At the r2SCAN+rVV10 level, the reaction N-H* + VCl4 → N-VCl3* + HCl (first ligand exchange) on β-Si3N4(0001) with 6.0 NH2 and 6.0 NH per nm² (1.50 nm² cell) shows a R(V-N) in the transition-state geometry, new bond of 1.84 Å, a TS bond length of the N–H bond that is cleaved of 1.54 Å, a TS bond length of the V–Cl bond that is cleaved of 2.84 Å and a lower bound on the TS imaginary frequency of 257 cm^-1.